Formula  Method  Remark  SD over sites of the filled KS defect level, q = -1 [eV]
O vacancy holding one H in amorphous In-Zn oxide (In:Zn = 1:5)  HSE  a learned potential made the glass; not checked against measurements; leaves out levels buried in the valence band; some of its traps are shallow in r2SCAN, and may ionise in a larger cell  0.41